First-principles data

Within BEEF-vdW, the HfAs (001) surface in No. 63 (film 17.5 angstroms in thickness) is found to have an E_surf of 1.82 J m⁻².

Within vdW-DF-C09, the BaMg₅Pt₂ (010) surface in No. 71 (film 12.2 angstroms in thickness) (remark: doubtful: it includes the strain energy of another functional's geometry) is found to have an E_surf of 1.02 J m⁻².

The (110) surface of YAgCu in I4mm (10.0 Å film) was studied in r2SCAN meta-GGA, where its E_surf equals 1.04 J m⁻².

the BaZrPd₂Sb₂ (11-20) surface in No. 164 (film 4.6 angstroms in thickness) was studied in DFT (PBEsol), where its E_surf equals 1.00 J m⁻².

Within DFT (PBEsol), the (110) surface of Mg3HfPd4 in P4/mmm (6.9 Å film) is found to have an E_surf of 1.34 J m⁻².

the TaPd₂Cu (110) surface in No. 123 (film 8.0 angstroms in thickness) was studied in r2SCAN+SOC, where its E_surf equals 2.09 J m⁻².

Within r2SCAN meta-GGA, the WPt₅Zn₄ (110) surface in No. 123 (film 5.9 angstroms in thickness) is found to have an E_surf of 2.03 J m⁻².

The (110) surface of Nb2Ru3Al in P4/mmm (6.6 Å film) was studied in r2SCAN meta-GGA, where its E_surf equals 2.26 J m⁻².

Within r2SCAN meta-GGA, the (100) surface of Cs2RbMnO4 in Imm2 (6.3 Å film) is found to have an E_surf of 0.33 J m⁻².

Within EAM (force field), the Ti₃AuAl₂ (100) surface in No. 65 (film 7.8 angstroms in thickness) is found to have an E_surf of 1.11 J m⁻².

the Rb₂GeBr₂I₂ (001) surface in No. 139 (film 9.1 angstroms in thickness) was studied in PET-OMat-S+D3(BJ) (machine-learned potential), where its E_surf equals 0.12 J m⁻².

the GaAl₃N₂P₂ (11-20) surface in No. 156 (film 8.7 angstroms in thickness) was studied in DFT-LDA (remark: doubtful: it includes the strain energy of another functional's geometry), where its E_surf equals 0.56 J m⁻².

Within DFT (PBEsol), the BaGeAs₂ (110) surface in No. 122 (film 15.8 angstroms in thickness) is found to have an E_surf of 0.46 J m⁻².

Within r2SCAN meta-GGA, the HfZn₈ (110) surface in No. 139 (film 11.7 angstroms in thickness) is found to have an E_surf of 1.13 J m⁻².

Within r2SCAN meta-GGA, the Na₃Sr₃Sb₂Bi (10-10) surface in No. 189 (film 21.3 angstroms in thickness) is found to have an E_surf of 0.66 J m⁻².

the Cr₂B (100) surface in No. 140 (film 5.1 angstroms in thickness) was studied in r2SCAN meta-GGA (remark: doubtful), where its E_surf equals 3.35 J m⁻².